Calculated properties

With r²SCAN, we obtain for the (101̄1) Mn₃FeSi₄ surface (R3, rhombohedral) (top layer MnSi, then MnSi and Fe) a WF of 4.29 eV.
With r²SCAN, we obtain for the (110) Y₇In₃N₂ surface (Cmmm, orthorhombic) (top layer a half layer of In, then Y and YN) a WF of 3.21 eV.
With r²SCAN, we obtain for the (010) MnFe₄Si₃ surface (Amm2, orthorhombic) (top layer 2 Si, then 2 Fe) a WF of 4.82 eV.
Calculations on the (001) BaPdSn surface (P2₁/c, monoclinic) (top layer Pd, then BaSn) with r²SCAN yield a WF of 3.17 eV.
Calculations on the (011) surface of Y3Ir2PdIn2Sn (Amm2) (ending in In over Ir) with r²SCAN yield a WF of 4.16 eV.
With r²SCAN, we obtain for the (100) CaAuGa₆ surface (P4/mmm, tetragonal) (top layer 4 Ga, then CaAuGa₂) a WF of 4.59 eV.
Calculations on the (100) VNi₄P₁₆ surface (C2/c, monoclinic) (top layer P, then P and 2 Ni) with r²SCAN yield a WF of 5.30 eV.
Calculations on the (001) Pt₅AlP surface (P4/mmm, tetragonal) (top layer a half layer of P, then 2 Pt) with r²SCAN yield a WF of 5.55 eV.
With r²SCAN, we obtain for the (110) surface of L12 Cu3Au (Pm-3m) (ending in CuAu over 2 Cu) a WF of 4.74 eV.
Calculations on the (001) Ti₂GeSi surface (Amm2, orthorhombic) (top layer Si, then Ti) with r²SCAN yield a WF of 4.57 eV.
Calculations on the (100) surface of YB2C2 (P4/mbm) (ending in B over C) with r²SCAN yield a WF of 5.85 eV.
Calculations on the (100) surface of Ti8CN7 (Fm-3m) (ending in Ti4N4 over Ti4CN3) with r²SCAN yield a WF of 2.77 eV.
With r²SCAN, we obtain for the (103) surface of SrMnRuAs2 (I-4m2) (ending in Mn over As) a WF of 3.39 eV.
Calculations on the (001) surface of YbPd2Ge2 (I4/mmm) (ending in Yb over Ge) with r²SCAN yield a WF of 2.65 eV.
Calculations on the (101) Ca₁₁Bi₁₀ surface (I4/mmm, tetragonal) (top layer 2 Ca, then 2 Bi) with r²SCAN+rVV10 yield a WF of 3.17 eV.
Calculations on the (0001) surface of ErCuGe (P63mc) (ending in Cu over Ge) with r²SCAN yield a WF of 5.04 eV.